According to r2SCAN meta-GGA, BaGeF6 (R-3m) has a nearest neighbours (Ge–F) of 1.79 Å and a nearest neighbours (Ba–F) of 2.94 Å.
At the r²SCAN+rVV10 level, Li2CaZrCl8 (P-1) shows a nearest neighbours (Li–Cl) of 2.32 Å, a nearest neighbours (Zr–Cl) of 2.44 Å and a nearest neighbours (Ca–Cl) of 2.66 Å.
According to r2SCAN meta-GGA, Ca2RuZn3 (R-3m) has a nearest neighbours (Ru–Zn) of 2.68 Å and a nearest neighbours (Ca–Zn) of 3.11 Å.
According to r²SCAN+U+rVV10, RbCrSn2Cl8 (P-1) has a nearest neighbours (Cr–Cl) of 2.35 Å, a nearest neighbours (Sn–Cl) of 2.56 Å and a nearest neighbours (Rb–Cl) of 3.27 Å.
According to r2SCAN meta-GGA, CsLaO2 (P63/mmc) has a nearest neighbours (La–O) of 2.47 Å and a nearest neighbours (Cs–O) of 3.14 Å.
According to r2SCAN meta-GGA, Cs2CeF6 (P-3m1) has a nearest neighbours (Ce–F) of 2.17 Å and a nearest neighbours (Cs–F) of 3.06 Å.
According to r2SCAN meta-GGA, Zr4PdZn3 (P4/mmm) has a nearest neighbours (Zr–Zn) of 2.87 Å and a nearest neighbours (Zr–Pd) of 2.89 Å.
At the r2SCAN meta-GGA level, ScAgGaSn (Pmmm) shows a nearest neighbours (Ag–Sn) of 3.00 Å and a nearest neighbours (Sc–Ga) of 3.00 Å.
According to r2SCAN meta-GGA, Mg3Cu13 (P4mm) has a nearest neighbours (Cu–Cu) of 2.50 Å and a nearest neighbours (Mg–Cu) of 2.60 Å.
According to r2SCAN meta-GGA, Sc4Ga3Sn (Pmm2) has a nearest neighbours (Ga–Ga) of 2.56 Å, a nearest neighbours (Ga–Sn) of 2.70 Å and a nearest neighbours (Sc–Ga) of 2.80 Å.
At the r²SCAN+U level, SrCa7Mn5Ti3O24 (Cm) shows a nearest neighbours (Mn–O) of 1.87 Å, a nearest neighbours (Ti–O) of 1.91 Å, a nearest neighbours (Ca–O) of 2.32 Å and a nearest neighbours (Sr–O) of 2.40 Å.
At the r2SCAN meta-GGA level, CrPd14Bi (P4/mmm) shows a nearest neighbours (Pd–Pd) of 2.76 Å, a nearest neighbours (Cr–Pd) of 2.77 Å and a nearest neighbours (Pd–Bi) of 2.81 Å.
According to r2SCAN meta-GGA, Fe4CoNi7 (P-1) has a nearest neighbours (Fe–Co) of 2.44 Å, a nearest neighbours (Fe–Ni) of 2.45 Å and a nearest neighbours (Ni–Ni) of 2.46 Å.
According to r2SCAN meta-GGA, NaMnRhSe3 (Cmcm) has a nearest neighbours (Mn–Se) of 2.43 Å, a nearest neighbours (Rh–Se) of 2.58 Å and a nearest neighbours (Na–Se) of 3.03 Å.
At the r2SCAN meta-GGA level, Heusler Cu2TiAl shows a nearest neighbours (Cu–Al) of 2.59 Å and a nearest neighbours (Cu–Ti) of 2.59 Å.
According to r2SCAN meta-GGA, Sr3Pd4Sn2As2 (P-3m1) has a nearest neighbours (Pd–As) of 2.56 Å, a nearest neighbours (Pd–Sn) of 2.62 Å, a nearest neighbours (Sr–As) of 3.21 Å and a nearest neighbours (Sr–Pd) of 3.28 Å.